Compound	Space group	Case	Theory	Remark	ΔE_f [eV atom⁻¹]
WMo₃S₈	Pmm2, #25	-	PET-MAD-S 1.6+D3(BJ) (machine-learned potential)	-	-1.06
La₂TiVS₆	Fm3̄m, #225	-	SevenNet-l3i5 (machine-learned potential)	-	-1.52
ZrPdS₄	P2/m, #10	-	r2SCAN+rVV10	-	-1.01
Cu₄In₃GaO₈	P2/m, #10	-	r2SCAN+D3(BJ)	doubtful: it includes the strain energy of another functional's geometry	-1.37
ScTi₆Ta	P6̄m2, #187	-	DFT-LDA	-	0.06
Sr2Bi2Te5	P-3m1	-	rVV10	-	-0.61
Nb2CN	Cmmm	Cmmm order	GGA-PBEsol	-	-0.95
InGaAl₂Sb₄	Cm, #8	-	GGA-PBE	-	-0.14